Computed values

CaInAs (P4/nmm), (110) surface, 11.7 Å film / HSE12 / computed band gap 0.00 eV
orthorhombic Ga5As3Se3 (Pmm2) / HSE06 hybrid DFT / computed widest gap near the Fermi level 1.483 eV / computed gap between filled and empty levels 1.483 eV [experimental value: Ga2.5As1.5Se1.5 (alloy, sphalerite, F-43m): band gap = 1.6 eV (conductivity and Hall vs temperature)]
tetragonal TaNi7As2 (I4/mmm), (100) surface plane, 3.7 Å film / GGA-PBEsol / density of states within about 0.2 eV of the Fermi level 0.718 states/eV per atom
double perovskite strontium aluminum tantalate (Fm-3m), scandium at the tantalum position (Sc_Ta), 1 in 4 / r2SCAN meta-GGA (remark: doubtful) / net spin moment of the cell 1.998 μB
hexagonal Nb2MoVS8 (P-6m2) / r2SCAN meta-GGA (remark: doubtful: it includes the strain energy of another functional's geometry) / energy of formation -1.11 eV per atom
monoclinic SbNbSe4 (C2/m), nanosheet, 1 layer / rev-vdW-DF2 / work function 5.49 eV
hexagonal HfPdZn4 (P6/mmm), neutral boron at an interstitial site (B_i), 36-atom cell, from the pure elements / HSE06 hybrid DFT (remark: doubtful: it includes the strain energy of another functional's geometry) / defect formation energy 1.17 eV
monoclinic Au9Sn (C2/m), (010) surface plane, 4.2 Å film / r2SCAN meta-GGA / computed band gap 0.00 eV